Computed values

Crystal; Symmetry; System; Theory; Result; lab value
Ta2W2CN3; Pm; -; PBEsol; "lowest optical phonon at the zone centre (negative if imaginary) 165.2 cm⁻¹; electron-phonon coupling constant λ 0.289; electrons' mean free path at 300 K 9.361 nm"; -
GaAlP2; P-4m2; +1% biaxial strain in the (001) plane; PBEsol; "lowest optical phonon at the zone centre (negative if imaginary) 119.0 cm⁻¹; mean lattice thermal conductivity at 300 K 44.55 W/(m K); lattice thermal conductivity across the c axis at 300 K 47.75 W/(m K); lattice thermal conductivity along the c axis at 300 K 38.13 W/(m K); mean lattice thermal conductivity at 300 K with a single isotope of each element 45.60 W/(m K)"; -
MgSF; C2/m; -; vdW-DF-cx; lowest optical phonon at the zone centre (negative if imaginary) 109.8 cm⁻¹; -
wurtzite magnesium telluride; P6_3mc; -; AM05; "lowest optical phonon at the zone centre (negative if imaginary) 38.53 cm⁻¹; mean electronic relative permittivity 5.459; long-wavelength refractive index (mean over directions) 2.337; birefringence (extraordinary less ordinary index) 0.026"; -
Hf3PtSe8; P-3m1; biaxial ε∥ = +0.8%, (0001) plane; HSE06+D3(BJ); lowest optical phonon at the zone centre (negative if imaginary) 20.12 cm⁻¹; -
rock-salt CaO; Fm-3m; +1.6% uniaxial strain along [110]; LDA; "lowest optical phonon at the zone centre (negative if imaginary) 274.4 cm⁻¹; mean electronic relative permittivity 3.875; long-wavelength refractive index (mean over directions) 1.969"; "unstrained CaO (cubic, Fm-3m): refractive index = 1.83 (at 589 nm, light microscopy); unstrained CaO (rocksalt, Fm-3m): electronic permittivity = 3.33"
trigonal barium disilicide; -; shear strain of +5.4% between the [0001] and [1-100] directions; PBEsol; "lowest optical phonon at the zone centre (negative if imaginary) 120.3 cm⁻¹; electron-phonon coupling constant λ 0.444; electrons' mean free path at 300 K 7.374 nm"; -
tungsten digermanide (WGe2); I4/mmm; uniaxially strained by +1% along [110]; BLYP; lowest optical phonon at the zone centre (negative if imaginary) 129.1 cm⁻¹; -
RbCdAsBr3Cl3; P1; -; r2SCAN; "lowest optical phonon at the zone centre (negative if imaginary) 29.14 cm⁻¹; mean electronic relative permittivity 3.317; long-wavelength refractive index (mean over directions) 1.821"; -
MoSiC2; Pmn2_1; -; PBEsol; lowest optical phonon at the zone centre (negative if imaginary) 80.08 cm⁻¹; -
GeSiC; Cm; -; PBEsol; lowest optical phonon at the zone centre (negative if imaginary) 109.8 cm⁻¹; -
In2S3; R-3c; +4.5% shear strain between [0001] and [1-100]; PBEsol; lowest optical phonon at the zone centre (negative if imaginary) 60.49 cm⁻¹; -
cubic perovskite calcium zirconium oxide; -; -; PBEsol; lowest optical phonon at the zone centre (negative if imaginary) -176.7 cm⁻¹; -
ordered W0.25Mo0.75S2; P-6m2; -; LDA; lowest optical phonon at the zone centre (negative if imaginary) 30.77 cm⁻¹; -
Al3AsSb2; I-4m2; -3% uniaxial strain along [001]; r2SCAN; "lowest optical phonon at the zone centre (negative if imaginary) 66.87 cm⁻¹; mean lattice thermal conductivity at 300 K 40.91 W/(m K); lattice thermal conductivity across the c axis at 300 K 45.82 W/(m K); mean lattice thermal conductivity at 300 K with a single isotope of each element 42.05 W/(m K)"; -
RhCuTe4; P2/m; -; SevenNet-l3i5 (machine-learned potential); lowest optical phonon at the zone centre (negative if imaginary) 34.68 cm⁻¹; -